Simulation summary

Formula & System & Theory & Remark & Quadrupole coupling C_Q of ¹⁷O [MHz] \\
\hline
amorphous In-Ga-Zn oxide (In:Ga:Zn = 2:1:3) & O atom (bonded to 4 Zn; 2.93 Å from the defect) at an O vacancy holding one H (charge +1; as H on metal; the missing O was bonded to 2 In and 2 Zn; nearest metals Zn at 1.8 Å, In at 2.0 Å, In at 2.5 Å, Zn at 2.7 Å and In at 3.5 Å) & HSE06 on r²SCAN geometries & such values missed their lab check; a learned potential made the glass & 1.17 \\